otherwise H-saturated Si(111) surface, band of the antisymmetric deformation of GeH3 bonded to Si (2 modes per cell) at the reacting site after the step GeH4(g) → GeH3* + H* (at two neighbouring top atoms (bare Si and bare Si)), simulation cell of 1.2 nm²
functional: PBEsol
remark: not checked against measurements; the product may have lower forms
out-of-plane IR intensity per cell: 0.0 km/mol

α-cristobalite SiO2(101) with 4.9 single silanols per nm², band of the rock of CH3 bonded to C (mixed with the Hf-O stretch of O bonded to C and Hf; the 3rd highest in wavenumber of 3 such; one mode per cell) at the reacting site after the step O-HfCl3* + iPrOH → O-HfCl2(OiPr)* + HCl (earlier: HfCl4 binds at O-H and loses Cl as HCl), 1.6 nm² cell
functional: PBEsol
remark: not checked against measurements; another conformer than in r2SCAN+rVV10; the product may have lower forms; rough, from few k-points
infrared intensity per cell, sum of the two in-plane polarizations: 23 km/mol

adsorbate-free α-Al2O3(0001), band of the Al-F stretch of F bonded to Al (one mode per cell) at the reacting site after the step MoF6 → MoF5* + F*, simulation cell of 1.4 nm²
functional: r2SCAN+rVV10
remark: not checked against measurements; the product may have lower forms
out-of-plane IR intensity per cell: 92 km/mol

clean (0001) surface of ruthenium, band of the wag of CH2 bonded to C and three Ru (one mode per cell) at the reacting site after the step ZnEt2 → ZnEt* + Et*, simulation cell of 1.0 nm²
functional: rev-vdW-DF2
remark: not checked against measurements; the product may have lower forms
out-of-plane IR intensity per cell: 0.0 km/mol

HfO2(-111) (monoclinic, hydroxylated, terminal OH 2.3/nm², bridging OH 2.3/nm²), band of the W-O stretch of O bonded to three Hf and W (mixed with the symmetric Hf-O stretch of O bonded to three Hf and W; one mode per cell) at the reacting site after the step O-H* + WF6 → O-WF5* + HF, simulation cell of 1.3 nm²
functional: rev-vdW-DF2
remark: not checked against measurements; other bonds also changed, which the equation doesn't show; the product may have lower forms
out-of-plane IR intensity per cell: 130 km/mol

β-Si3N4(0001) covered with NH2 (6.0 nm⁻²) and NH (6.0 nm⁻²), band of the bend of NH bonded to two Si (the highest in wavenumber of 3 such; one mode per cell) at the reacting site before the step N-HfCl3* + NH3 → N-HfCl2(NH2)* + HCl (earlier: HfCl4 binds at N-H and loses Cl as HCl), simulation cell of 1.5 nm²
functional: rev-vdW-DF2
remark: not checked against measurements
out-of-plane IR intensity per cell: 7.0 km/mol

bare Mo(110), band of the C-H stretch of CH2 bonded to two Mo and O (the lower in wavenumber of 2 such; one mode per cell) at the reacting site after the step OMe* → H2C=O* + H* (earlier: OMe is adsorbed alone), 1.1 nm² cell
functional: PBEsol
remark: not checked against measurements; the product may have lower forms
out-of-plane IR intensity per cell: 0.2 km/mol

a-InGaZnO4 (6.9 OH/nm²), band of the symmetric C-H stretch of CH3 bonded to C (2 modes per cell) at the reacting site before the step O-AlMe(OiPr)* + H2O → O-Al(OH)(OiPr)* + CH4 (earlier: AlMe2(OiPr) monomer binds at O-H and loses Me as CH4), simulation cell of 1.2 nm²
functional: PBEsol
remark: not checked against measurements; one small patch, and a learned potential made the glass; rough, from few k-points
infrared intensity per cell, sum of the two in-plane polarizations: 17 km/mol